{"formula": "gas-phase reaction Hf(CH3O)(MeCp)2(CH3) + cyclo[OSiH2OSiH2OSiH2] → Hf(OSiH2OSiH2OSiH2(cyclo[C(CH3)CHCHCHCH]))(CH3O)(MeCp)(CH3)", "case": "second reactant: a molecular model of a siloxane ring of three Si; surface modeled: silica", "xc": "ωB97X-D3(BJ)", "Hf–C interatomic distance for the bond that reacts in the first reactant [Å]": 2.50, "MBO(Hf–C) for the reacting bond in the first reactant": 1.63, "Hirshfeld partial charge on the Hf atom of the first reactant [e]": 0.56, "d(Si–O) of the reacting bond in the second reactant [Å]": 1.64, "MBO(Si–O) for the reacting bond in the second reactant": 1.11, "Hirshfeld charge of the reacting Si atom in the second reactant [e]": 0.51}